Simulation summary

* Cd₃HgTe₄ in R3m, +2.25% strain along the [1-100] axis, no transverse cell relaxation: evGW0@r²SCAN calculated lowest direct bandgap 0.925 eV; vs experimental value: Cd0.75Hg0.25Te (alloy, F-43m): optical gap = 1.03 eV (film, electrodeposited, annealed at 300 C, optical absorption)
* B₅P₂AsBi₂ in C2, pressurized to 5 GPa: LC-ωPBE calculated lowest direct bandgap 6.311 eV